DFT results

| Compound | Space group | Case | Theory | Remark | Result |
|---|---|---|---|---|---|
| gaseous SiH2(dmp) | - | name: (3-dimethylaminopropyl)dihydridosilicon | ωB97M-V//ωB97X-D3(BJ) | not checked against measurements | adiabatic ionization energy 4.08 eV |
| Σ31 (7-32)[11-2] symmetric tilt grain boundary in CsCl-type RuAl | - | - | r2SCAN + Landauer transport | this method missed its lab check on pure metals' clean boundaries; may not be converged | specific resistance 0.808 fΩ m²; mean electron reflection probability 52.1 %; Landauer conductance per area 0.6442 ×10¹⁵ S/m² |
| tetragonal PdBi2 | - | - | RPBE + Boltzmann transport with electron-phonon scattering | the same calculation in r2SCAN missed its lab check; without dispersion, so weakly bound layers or chains may lie too far apart; the lattice has imaginary phonons at 295 K in one or more functionals | phonon-limited resistivity at 295 K (along a) 29.8 μΩ cm; phonon-limited resistivity at 295 K (along c) 37.0 μΩ cm; phonon-limited resistivity at 295 K (from the conductivity's mean over directions) 31.9 μΩ cm; electron mean free path at 295 K, as ρλ over the phonon-limited resistivity 3.97 nm |
| amorphous InGaZnO4 (cooled at 270 K/ps) | - | O atom (bonded to 2 In, 1 Ga and 1 Zn; 2.93 Å from the defect) at an O vacancy (charge +2; the missing O was bonded to 1 In, 1 Ga and 2 Zn; nearest metals Ga at 2.2 Å, In at 2.4 Å, Zn at 2.7 Å, Zn at 2.9 Å and Ga at 3.3 Å) | r2SCAN meta-GGA | such values missed their lab check; a learned potential made the glass; the sign means little, as η is near 1 | quadrupole coupling C_Q of ¹⁷O -4.24 MHz; field-gradient asymmetry η 0.97 |
| O2* on the Ni-terminated δ-Ni2Si(100) surface (axes b < a < c) | - | - | r2SCAN+rVV10//rev-vdW-DF2 | the same calculation in rev-vdW-DF2 missed its lab check on binding energies; some starts fell apart, so it may be short-lived | harmonic free energy of adsorption at 10 Pa (200 °C) -0.58 eV; harmonic free energy of adsorption at 10 Pa (300 °C) -0.34 eV; harmonic free energy of adsorption at 10 Pa (400 °C) -0.10 eV |
| orthorhombic nickel monosilicide | No. 62 | Si-rich by 0.2 at.% | RPBE + transition-state theory with r2SCAN vibrations | the same calculation in r2SCAN missed its lab check on diffusion in compounds; a lower path may exist | Arrhenius activation energy at 300 °C of the net-transport (not tracer) diffusivity of Ni (along c) 2.02 eV; log10 of the net-transport (not tracer) diffusivity of Ni in cm²/s at 100 °C (along c) -31.1; log10 of the net-transport (not tracer) diffusivity of Ni in cm²/s at 300 °C (along c) -21.5; log10 of the net-transport (not tracer) diffusivity of Ni in cm²/s at 400 °C (along c) -18.8 |
| the gas-phase protolysis TaF5 + HCOOH → Ta(HCOO)F4 + HF | - | - | ωB97M-V//ωB97X-D3(BJ) | - | Eckart tunneling factor at the highest transition state (100 °C) 1; Eckart tunneling factor at the highest transition state (200 °C) 1; Eckart tunneling factor at the highest transition state (300 °C) 1; Eckart tunneling factor at the highest transition state (400 °C) 1 |
| β-Si3N4(0001) surface terminated with 6.0 NH2 and 6.0 NH per nm² | - | band of the Si-N stretch of NH2 bonded to Hf and Si (mixed with the motion of the slab's own bonds; one mode per cell) at the reacting site after the step N-H* + Hf(NMe2)4 → N-Hf(NMe2)3* + HNMe2, computational cell 1.5 nm² in area | rev-vdW-DF2 | the product may have lower forms | mean length of the stretching bonds 1.773 Å |